Ta5NbN6 (P-62m)
functional: PBE
remark: doubtful: it includes the strain energy of another functional's geometry
energy of mixing from TaN and NbN in the P-62m structure: -8.784 meV/atom

TaNb5N6 (P-6)
functional: RPBE
remark: doubtful: it includes the strain energy of another functional's geometry
energy of mixing from TaN and NbN in the P-62m structure: -6.207 meV/atom